{"formula": "InAlP2 (P-4m2) with C on 6.25% of the P sites (1.4×10²¹ cm⁻³)", "case": "ordered alloy, periodic array of neutral dopants, at the undoped r2SCAN lattice, no spin-orbit coupling", "xc": "LAK on r2SCAN geometries", "remark": "not checked against measurements", "undoped-host energy of the Γ–Z conduction valley 0.21 of the way from Γ toward Z, measured from the CBM [eV]": 0.137, "doping-induced change in the separation from the CB minimum of the conduction valley at 0.21 along Γ→Z [eV]": -0.057, "undoped-host energy of the conduction-band valley at R measured from the conduction band minimum [eV]": 0.324, "doping-induced change in the separation of the R conduction valley from the CB minimum [eV]": -0.080}
{"formula": "AlSb (F-43m) with Zn on 1.56% of the Al sites (2.7×10²⁰ cm⁻³)", "case": "periodic array of neutral dopants, at the undoped r2SCAN+rVV10 lattice, no spin-orbit coupling", "xc": "TASK on r2SCAN geometries", "remark": "the same calculation in HSE06 missed its lab check", "optical (conductivity) effective mass of holes [mₑ]": 0.409, "plasma energy E_p without background dielectric screening [eV]": 0.950}
{"formula": "Zn4SeS3", "sg": "P-43m, #215", "case": "B atom occupying a S lattice site, ordered phase of the alloy", "xc": "G0W0@r2SCAN + r2SCAN relaxation energies", "remark": "a charge may not be stable; an unsure finite-size correction; the host's gap may be too narrow; not converged with the cell's size; not checked against measurements", "ε(+5/+3) − E_v [eV]": 0.22}
{"formula": "diamond cubic Si", "case": "substitutional Au impurity complexed with a substitutional Sn impurity, charge +1, spin 1, about C3v symmetry, nucleus: Au with 3 Si at 2.42 Å and 1 Sn at 2.70 Å, part of the defect and with the most spin", "xc": "PBEsol on HSE06 geometries", "remark": "transition-metal guests' couplings missed their lab check; the ground state is unsure; the orbital term is left out, and may be large", "isotropic part of the ¹⁹⁷Au hyperfine tensor [MHz]": -12.6, "¹⁹⁷Au anisotropic hyperfine coupling b (A_∥ = a + 2b) [MHz]": -8.02}